Relaxed structures from a DFT study of the reaction O-H* + O-Mg(C5H5)* → (O)2Mg* + CpH (later ligand exchange; following O-H* + MgCp2 → O-Mg(C5H5)* + CpH; the grafted Mg is bonded to one O and one OH of the surface) on α-cristobalite SiO2(101) with 4.9 single silanols per nm²

They can include metastable forms, forms that only their symmetry keeps from distorting, and reference structures, such as a clean host or a free molecule. Many lattices were held, and may come from another functional. Learned potentials proposed many of the starting structures, and made any amorphous part.

A slab (14 H, 1 Mg, 64 O and 32 Si atoms), relaxed in r2SCAN+rVV10 with the first 40 atoms held:
111
Lattice="12.8567 0 0 -2.0524 12.6918 0 0 0 25" pbc="T T F"
H 7.08 2.814 6
H 3.353 5.987 6
H -0.375 9.16 6
H 8.755 12.333 6
H 1.73 0.184 6.474
H 10.859 3.357 6.474
H 7.132 6.53 6.474
H 3.405 9.703 6.474
O 5.86 1.102 7.332
O 2.133 4.275 7.332
O 11.262 7.448 7.332
O 7.535 10.621 7.332
Si 6.589 2.542 7.355
Si 2.862 5.715 7.355
Si -0.866 8.888 7.355
Si 8.264 12.061 7.355
Si 2.254 0.295 7.843
O 9.267 0.518 7.774
Si 11.383 3.467 7.843
O 5.539 3.691 7.774
Si 7.656 6.64 7.843
O 1.812 6.864 7.774
Si 3.929 9.813 7.843
O 10.941 10.037 7.774
O 0 2.816 7.898
O 9.129 5.989 7.898
O 5.402 9.162 7.898
O 1.675 12.335 7.898
Si 5.232 0.017 8.345
O 2.383 1.84 8.29
Si 1.505 3.19 8.345
O 11.512 5.013 8.29
Si 10.634 6.363 8.345
O 7.785 8.186 8.29
Si 6.907 9.536 8.345
O 4.058 11.358 8.29
O 7.806 2.577 8.414
O 4.078 5.75 8.414
O 0.351 8.923 8.414
O 9.481 12.096 8.414
Si 9.102 1.722 8.844
Si 5.381 4.895 8.845
O 10.409 2.669 8.868
O 6.68 5.854 8.862
Si 1.651 8.064 8.851
O 2.953 9.022 8.864
Si 10.779 11.236 8.861
O -0.774 12.191 8.864
O 5.303 0.655 9.819
O 10.675 6.987 9.832
O 6.868 10.211 9.824
O 1.549 3.747 9.871
O 8.848 1.156 10.337
O 5.204 4.311 10.331
O 1.471 7.453 10.334
O 10.563 10.673 10.36
Si 4.495 0.448 11.185
O 9.198 5.294 11.202
O 5.452 8.528 11.23
O 1.667 11.733 11.195
O 0.037 2.145 11.328
Si 0.921 3.508 11.344
Si 10.003 6.699 11.264
Si 6.251 9.928 11.286
O 3.583 1.724 11.491
O -0.058 4.768 11.647
O 8.983 7.901 11.613
O 5.218 11.098 11.768
Si 9.376 1.351 11.851
Si 5.664 4.548 11.863
Si 1.955 7.735 11.856
Si 11.063 10.84 11.9
O 10.808 0.651 12.02
O 7.126 3.894 12.116
O 3.412 7.092 12.133
O 2.075 9.305 12.148
O -0.322 10.224 12.078
O 5.83 6.12 12.206
O 9.527 2.903 12.272
O -1.734 12.393 12.338
O 5.635 0.437 12.394
Si 12.331 1.071 12.41
Si 8.67 4.274 12.351
O 11.146 6.65 12.409
Si 4.958 7.47 12.366
O 7.446 9.925 12.37
Si 1.214 10.668 12.388
O 2.011 3.447 12.543
Si 8.749 9.038 12.744
O 8.277 0.632 12.819
Si 3.435 2.682 12.835
O 4.58 3.847 12.803
Si -0.311 5.914 12.755
O 0.897 6.979 12.83
O 10.027 10.014 12.841
Si 4.968 12.337 12.751
O 8.873 4.982 13.811
O 5.189 8.136 13.835
O 1.505 11.29 13.804
O 12.403 1.665 13.914
H 12.43 2.619 14.038
O 3.595 1.813 14.142
H 6.106 8.136 14.148
Mg 4.482 0.156 14.21
H 9.75 4.894 14.205
O -0.541 5.204 14.214
O 8.363 8.317 14.156
H 8.675 7.411 14.275
O 4.488 11.931 14.295
H 4.637 11.03 14.604
H 0.168 5.29 14.856

A slab (14 H, 1 Mg, 64 O and 32 Si atoms), relaxed in r2SCAN+rVV10 with the first 40 atoms held:
111
Lattice="12.8567 0 0 -2.0524 12.6918 0 0 0 25" pbc="T T F"
H 7.08 2.814 6
H 3.353 5.987 6
H -0.375 9.16 6
H 8.755 12.333 6
H 1.73 0.184 6.474
H 10.859 3.357 6.474
H 7.132 6.53 6.474
H 3.405 9.703 6.474
O 5.86 1.102 7.332
O 2.133 4.275 7.332
O 11.262 7.448 7.332
O 7.535 10.621 7.332
Si 6.589 2.542 7.355
Si 2.862 5.715 7.355
Si -0.866 8.888 7.355
Si 8.264 12.061 7.355
Si 2.254 0.295 7.843
O 9.267 0.518 7.774
Si 11.383 3.467 7.843
O 5.539 3.691 7.774
Si 7.656 6.64 7.843
O 1.812 6.864 7.774
Si 3.929 9.813 7.843
O 10.941 10.037 7.774
O 0 2.816 7.898
O 9.129 5.989 7.898
O 5.402 9.162 7.898
O 1.675 12.335 7.898
Si 5.232 0.017 8.345
O 2.383 1.84 8.29
Si 1.505 3.19 8.345
O 11.512 5.013 8.29
Si 10.634 6.363 8.345
O 7.785 8.186 8.29
Si 6.907 9.536 8.345
O 4.058 11.358 8.29
O 7.806 2.577 8.414
O 4.078 5.75 8.414
O 0.351 8.923 8.414
O 9.481 12.096 8.414
Si 1.644 8.07 8.836
Si 9.106 1.717 8.862
O 10.408 2.674 8.863
Si 5.38 4.898 8.861
O 6.683 5.85 8.865
O 2.959 9.008 8.873
Si 10.782 11.238 8.854
O -0.774 12.195 8.864
O 5.237 0.618 9.839
O 1.54 3.833 9.824
O 10.662 7.01 9.821
O 6.971 10.148 9.828
O 1.353 7.494 10.318
O 8.92 1.156 10.364
O 5.193 4.416 10.399
O 10.604 10.653 10.35
O 0.109 2.136 11.224
O 9.218 5.323 11.219
Si 4.614 0.394 11.313
Si 0.873 3.563 11.264
Si 9.984 6.75 11.255
O 5.437 8.553 11.256
Si 6.268 9.966 11.26
O 1.707 11.702 11.34
O 5.281 11.206 11.5
O 3.63 1.646 11.62
O -0.156 4.766 11.598
O 8.955 7.944 11.593
Si 1.873 7.661 11.826
Si 9.386 1.347 11.909
Si 5.646 4.607 11.947
Si 11.073 10.841 11.891
O 3.341 6.997 11.955
O 10.878 0.769 12.127
O -0.317 10.202 12.141
O 7.122 4.024 12.19
O 2.12 9.219 12.247
O 9.471 2.919 12.295
Si 4.819 7.503 12.308
O -1.664 12.408 12.277
O 5.795 0.418 12.407
Si 12.43 1.108 12.37
O 2.025 3.595 12.4
Si 8.69 4.323 12.392
O 5.719 6.176 12.413
O 11.145 6.762 12.385
O 7.396 9.906 12.415
Si 1.21 10.628 12.469
Si -0.403 5.886 12.742
Si 3.361 2.755 12.765
O 0.863 6.903 12.831
Si 8.736 9.058 12.758
O 9.998 10.069 12.82
Si 5.056 12.207 12.798
O 8.37 0.544 12.865
O 4.598 3.796 12.871
O -0.19 1.817 13.822
O 8.95 5.048 13.831
O 4.654 8.356 13.756
O 1.677 11.002 13.932
Mg 3.373 10.089 13.983
H 5.5 8.674 14.116
O 4.803 11.302 14.067
H 0.709 1.748 14.176
O 3.014 2.04 14.186
H 9.855 4.996 14.172
O -0.737 5.161 14.16
O 8.455 8.327 14.178
H -0.406 4.262 14.286
H 8.685 7.393 14.25
H 3.515 1.253 14.431

A slab (14 H, 1 Mg, 64 O and 32 Si atoms), relaxed in r2SCAN+rVV10 with the first 40 atoms held:
111
Lattice="12.8567 0 0 -2.0524 12.6918 0 0 0 25" pbc="T T F"
H 7.08 2.814 6
H 3.353 5.987 6
H -0.375 9.16 6
H 8.755 12.333 6
H 1.73 0.184 6.474
H 10.859 3.357 6.474
H 7.132 6.53 6.474
H 3.405 9.703 6.474
O 5.86 1.102 7.332
O 2.133 4.275 7.332
O 11.262 7.448 7.332
O 7.535 10.621 7.332
Si 6.589 2.542 7.355
Si 2.862 5.715 7.355
Si -0.866 8.888 7.355
Si 8.264 12.061 7.355
Si 2.254 0.294 7.843
O 9.266 0.518 7.774
Si 11.383 3.467 7.843
O 5.539 3.691 7.774
Si 7.656 6.64 7.843
O 1.812 6.864 7.774
Si 3.929 9.813 7.843
O 10.942 10.037 7.774
O 0 2.816 7.898
O 9.129 5.989 7.898
O 5.402 9.162 7.898
O 1.675 12.335 7.898
Si 5.232 0.017 8.345
O 2.383 1.84 8.29
Si 1.505 3.19 8.345
O 11.512 5.013 8.29
Si 10.634 6.363 8.345
O 7.785 8.186 8.29
Si 6.907 9.536 8.345
O 4.058 11.358 8.29
O 7.806 2.577 8.414
O 4.078 5.75 8.414
O 0.351 8.923 8.414
O 9.48 12.096 8.414
Si 9.107 1.721 8.847
Si 5.381 4.895 8.847
O 10.408 2.675 8.867
O 6.679 5.856 8.862
Si 1.65 8.063 8.856
O 2.953 9.021 8.864
Si 10.778 11.235 8.855
O -0.775 12.191 8.866
O 5.299 0.655 9.819
O 10.662 7.014 9.818
O 6.855 10.21 9.826
O 1.538 3.766 9.863
O 8.91 1.142 10.347
O 5.214 4.31 10.336
O 1.463 7.462 10.341
O 10.551 10.652 10.343
Si 4.473 0.456 11.175
O 9.159 5.368 11.206
Si 9.976 6.767 11.25
O 1.656 11.735 11.195
O 0.003 2.17 11.29
Si 0.881 3.538 11.325
O 5.415 8.565 11.259
Si 6.226 9.958 11.29
O 3.552 1.732 11.464
O -0.087 4.8 11.633
O 8.963 7.981 11.579
O 5.206 11.15 11.755
Si 9.378 1.401 11.874
Si 5.649 4.565 11.875
Si 1.919 7.736 11.875
Si 11.056 10.847 11.874
O -0.339 10.221 12.072
O 10.807 0.734 12.183
O 9.511 2.965 12.224
O 7.117 3.945 12.169
O 5.787 6.14 12.206
O 3.381 7.104 12.159
O 2.05 9.308 12.169
O -1.708 12.417 12.243
O 5.604 0.47 12.395
Si 12.369 1.095 12.405
Si 8.666 4.337 12.362
O 11.128 6.751 12.382
Si 4.924 7.492 12.385
O 7.416 9.973 12.381
Si 1.193 10.674 12.391
O 1.977 3.464 12.521
Si -0.377 5.937 12.749
Si 8.729 9.091 12.736
Si 4.95 12.383 12.745
O 8.247 0.694 12.815
Si 3.397 2.693 12.802
O 4.565 3.831 12.799
O 0.855 6.979 12.836
O 10.002 10.077 12.84
O 8.931 5.018 13.821
O 1.461 11.321 13.801
O -0.274 1.715 13.898
O 5.17 8.142 13.858
O 3.482 1.804 14.11
H 9.85 4.992 14.128
O 8.352 8.356 14.141
Mg 4.456 0.179 14.193
O -0.739 5.24 14.179
H 6.09 8.142 14.16
H 0.62 1.629 14.251
H 8.721 7.478 14.294
O 4.465 11.979 14.289
H -0.271 4.43 14.407
H 4.655 11.098 14.63

A slab (14 H, 1 Mg, 64 O and 32 Si atoms), relaxed in r2SCAN+rVV10 with the first 40 atoms held:
111
Lattice="12.8567 0 0 -2.0524 12.6918 0 0 0 25" pbc="T T F"
H 7.08 2.814 6
H 3.353 5.987 6
H -0.375 9.16 6
H 8.755 12.333 6
H 1.73 0.184 6.474
H 10.859 3.357 6.474
H 7.132 6.53 6.474
H 3.405 9.703 6.474
O 5.86 1.102 7.332
O 2.133 4.275 7.332
O 11.262 7.448 7.332
O 7.535 10.621 7.332
Si 6.589 2.542 7.355
Si 2.862 5.715 7.355
Si -0.866 8.888 7.355
Si 8.264 12.061 7.355
Si 2.254 0.294 7.843
O 9.266 0.518 7.774
Si 11.383 3.467 7.843
O 5.539 3.691 7.774
Si 7.656 6.64 7.843
O 1.812 6.864 7.774
Si 3.929 9.813 7.843
O 10.942 10.037 7.774
O 0 2.816 7.898
O 9.129 5.989 7.898
O 5.402 9.162 7.898
O 1.675 12.335 7.898
Si 5.232 0.017 8.345
O 2.383 1.84 8.29
Si 1.505 3.19 8.345
O 11.512 5.013 8.29
Si 10.634 6.363 8.345
O 7.785 8.186 8.29
Si 6.907 9.536 8.345
O 4.058 11.358 8.29
O 7.806 2.577 8.414
O 4.078 5.75 8.414
O 0.351 8.923 8.414
O 9.48 12.096 8.414
Si 9.107 1.722 8.847
Si 5.381 4.895 8.848
O 10.409 2.674 8.867
O 6.679 5.855 8.862
Si 1.65 8.063 8.855
O 2.953 9.021 8.864
Si 10.778 11.235 8.856
O -0.775 12.191 8.865
O 5.3 0.654 9.82
O 10.66 7.012 9.819
O 6.856 10.208 9.827
O 1.54 3.765 9.862
O 8.908 1.147 10.348
O 5.214 4.312 10.338
O 1.46 7.459 10.339
O 10.553 10.654 10.345
Si 4.476 0.45 11.176
O 9.169 5.355 11.207
O 1.663 11.727 11.196
O 0.011 2.158 11.281
Si 0.884 3.529 11.323
Si 9.978 6.759 11.252
O 5.421 8.554 11.254
Si 6.228 9.949 11.29
O 3.552 1.723 11.465
O -0.091 4.786 11.633
O 8.96 7.967 11.586
O 5.202 11.137 11.755
Si 9.379 1.395 11.875
Si 5.65 4.56 11.877
Si 1.919 7.727 11.873
Si 11.058 10.842 11.877
O 3.383 7.095 12.149
O -0.336 10.217 12.071
O 10.81 0.727 12.17
O 9.512 2.956 12.242
O 7.12 3.94 12.165
O 5.789 6.133 12.217
O 2.051 9.298 12.172
O -1.707 12.41 12.256
O 5.608 0.464 12.396
Si 12.371 1.09 12.4
Si 8.668 4.331 12.365
O 11.133 6.745 12.38
Si 4.924 7.486 12.383
O 7.419 9.966 12.38
Si 1.197 10.666 12.391
O 1.978 3.456 12.521
Si -0.375 5.924 12.748
Si 8.729 9.082 12.738
Si 4.952 12.372 12.744
O 8.252 0.678 12.814
Si 3.398 2.685 12.803
O 4.567 3.822 12.798
O 0.859 6.964 12.835
O 10.005 10.066 12.838
O 8.926 5.023 13.821
O 1.467 11.312 13.801
O 12.574 1.726 13.887
O 5.161 8.147 13.853
O 3.484 1.795 14.11
H 9.843 4.995 14.134
O 8.353 8.353 14.147
Mg 4.46 0.171 14.19
O -0.736 5.224 14.177
H 6.077 8.138 14.165
H 0.604 1.627 14.256
H 8.709 7.467 14.292
O 4.467 11.965 14.287
H -0.297 4.391 14.38
H 4.649 11.078 14.619
